Calculated properties

| Compound | Case | Theory | Remark | Result |
|---|---|---|---|---|
| gaseous MgCl(OH) | name: chloro(hydroxo)magnesium | G0W0@ωB97X-D3(BJ)//ωB97X-D3(BJ) | not checked against measurements | ionization energy of occupied level 2, counted from the highest, degenerate levels grouped 11.6 eV; ionization energy of occupied level 3, counted from the highest, degenerate levels grouped 12.7 eV; ionization energy of occupied level 4, counted from the highest, degenerate levels grouped 16.6 eV; ionization energy of occupied level 5, counted from the highest, degenerate levels grouped 24.1 eV; ionization energy of occupied level 6, counted from the highest, degenerate levels grouped 29.7 eV |
| c-BP | Bi substituting for B (Bi(B)) | r2SCAN with HSE06 band edges | an unsure finite-size correction; such peaks were too low in GaN | vertical emission energy for radiative electron capture by the +2 state 1.12 eV |